[r2SCAN+rVV10] Ni(111) slab, initially bare, with S surface coverage of 19.2 atoms per square nanometre, 0.62 nm² cell (remark: a rebuilt layer, which a real surface needn't reach; from a provisional projection; its electronic state is in doubt): average back-bond ICOHP to Ni before surface modification (bonds that stay intact, surface Ni that receives 1 added S) = -1.02 eV, mean ICOHP of remaining nickel–nickel back bonds after the modification at surface Ni attached to 1 added S = -1.02 eV